DFT results

Q: What does MACE-MPA-0 (machine-learned potential) give for a neutral Ca self-interstitial in Br2Ca3Cu2O4 (I4/mmm) (33-atom supercell, referenced to the pure elements) (remark: doubtful: it includes the strain energy of another functional's geometry)?
A: The formation enthalpy is 0.3 eV.

Task: estimate the GGA-PBEsol result for a Bi-on-Zr substitution (site 3 of 7) in C4N4TaZr7 (Pm) (1 out of 21).
Answer: density of states within about 0.4 eV of the Fermi energy 0.313 states/eV per atom

Task: estimate the HSE result for a neutral missing Ag atom in AgBaMg (P4/nmm) (24 atoms per supercell).
Answer: density of states within about 0.4 eV of the Fermi energy 0.655 states/eV per atom

Task: estimate the r2SCAN+D3(BJ) result for an ultrathin sheet of HfS4Sn (C2/c) (1-layer slab).
Answer: cleavage energy 0.3 J m⁻²

Task: estimate the HISS result for SbZr (Cmcm).
Answer: computed energy gap 0.0 eV

Task: estimate the MEAM (force field) result for CoPd (Pmma).
Answer: ΔH_mix from the P63/mmc end members Co and Pd -143.5 meV per atom

Task: estimate the HSE12s result for NiPtTa5Ti (Pmm2).
Answer: computed energy gap 0.0 eV

Q: What does r²SCAN give for CoPtW (Imm2)?
A: The density of states within about 0.2 eV of the Fermi energy is 0.708 states/eV per atom and the mean magnitude of the group velocity on the Fermi surface is 4.342 10⁵ m/s.

Q: What does GGA-PBEsol give for AuPd2Sn4(1 1 0) (C2/m) (t_film = 7.5 Å)?
A: The specific surface energy is 0.8 J m⁻².

Task: estimate the vdW-DF-cx result for a neutral missing Zn atom (site 1 of 2) in Mg3S5SeZn3 (Cm) (36-atom supercell, referenced to the pure elements) (remark: doubtful: it includes the strain energy of another functional's geometry).
Answer: formation enthalpy 4.3 eV

Task: estimate the r2SCAN+SOC result for a neutral P-on-Ga antisite (site 7 of 8) in As6Ga8PSb (Pm) (32-atom supercell, referenced to the pure elements) (remark: doubtful: it includes the strain energy of another functional's geometry).
Answer: formation enthalpy 2.6 eV

Q: What does LDA give for Cd2S6TeZn5 (R3m)?
A: The computed gap between the highest occupied and lowest unoccupied levels is 0.022 eV.